Computed values

| Crystal | Space group | Case | Functional | Enthalpy relative to the Pnnm structure [meV/atom] |
|---|---|---|---|---|
| BeSe$_2$ | P6$_3$/mmc, no. 194 | at 2 GPa | PET-MAD-S 1.6 (machine-learned potential) | 65.45 |